Calculations on TaMoS₂Se₂ (No. 187) with rVV10 yield a density of electronic states g(E) within roughly 0.2 eV on either side of the Fermi level of 0.476 states/eV per atom.

Calculations on Sc6PtS2 (P-62m) with HISS+SOC yield a density of electronic states g(E) within roughly 0.2 eV on either side of the Fermi level of 0.639 states/eV per atom.